We ran HSE on a (001) slab of molybdenum aluminum sulfide (Mo4AlS8) in I-4m2 (thickness t = 4.8 Å) (remark: doubtful: it includes the strain energy of another functional's geometry) and found that its surface energy γ is 0.4 J m⁻².
We ran r²SCAN on a (11-20) slab of calcium mercury bromide (CaHgBr2) in R-3m (thickness t = 6.2 Å) and found that its surface energy γ is 0.2 J m⁻².
We ran r²SCAN on a (0001) slab of Mg-Pd-Al compound Mg2PdAl in P63/mmc (thickness t = 4.3 Å) and found that its surface energy γ is 0.9 J m⁻².
When a (110) slab of Zn-In-Sn compound ZnInSn in F-43m (thickness t = 4.6 Å) is calculated with r²SCAN, the surface energy γ is 0.5 J m⁻².
We ran r²SCAN on a (010) slab of Sr-Mg-Au-Sn compound Sr3Mg2Au3Sn in Amm2 (thickness t = 20.2 Å) and found that its surface energy γ is 0.8 J m⁻².
We ran rMS-RPBEl on a (10-10) slab of vanadium chromium boride (V2CrB6) in P6/mmm (thickness t = 17.8 Å) (remark: doubtful: it includes the strain energy of another functional's geometry) and found that its surface energy γ is 3.1 J m⁻².
We ran TM on a (100) slab of Mo-Al compound MoAl4 in I4/m (thickness t = 16.4 Å) (remark: doubtful: it includes the strain energy of another functional's geometry) and found that its surface energy γ is 2.2 J m⁻².
We ran HSE on a (11-20) slab of AsTe2 in P-3m1 (thickness t = 14.5 Å) (remark: doubtful: it includes the strain energy of another functional's geometry) and found that its surface energy γ is 0.2 J m⁻².
We ran GGA-PBEsol on a (11-20) slab of TlCdSbCl6 in P312 (thickness t = 10.2 Å) and found that its surface energy γ is 0.1 J m⁻².
We ran rev-vdW-DF2 on a (10-10) slab of Y-Rh-Pd-In compound Y3Rh2PdIn3 in P-62m (thickness t = 6.5 Å) (remark: doubtful: it includes the strain energy of another functional's geometry) and found that its surface energy γ is 1.4 J m⁻².
When a (010) slab of Ta-Mo compound Ta5Mo3 in C2/m (thickness t = 6.4 Å) is calculated with EAM (force field), the surface energy γ is 2.5 J m⁻².
We ran MACE-MPA-0 (machine-learned potential) on a (10-10) slab of rhodium gallium germanide (Rh2Ga2Ge) in P-3m1 (thickness t = 14.3 Å) and found that its surface energy γ is 1.3 J m⁻².
When a (001) slab of potassium aluminum niobium oxide (KAl2NbO6) in C2/c (thickness t = 5.7 Å) is calculated with r²SCAN (remark: doubtful: it includes the strain energy of another functional's geometry), the surface energy γ is 0.6 J m⁻².
We ran HSE on a (010) slab of calcium zinc silicide (Ca3Zn2Si4) in C2/m (thickness t = 6.1 Å) (remark: doubtful: it includes the strain energy of another functional's geometry) and found that its surface energy γ is 1.0 J m⁻².
When the (100) surface of Sc5SbSe5 in C2/m (5.8 Å film) is calculated with HSE (remark: doubtful: it includes the strain energy of another functional's geometry), the surface energy γ is 1.4 J m⁻².
When the (100) surface of ScNi2Al2 in P4/nmm (3.8 Å film) is calculated with HSE (remark: doubtful: it includes the strain energy of another functional's geometry), the surface energy γ is 1.6 J m⁻².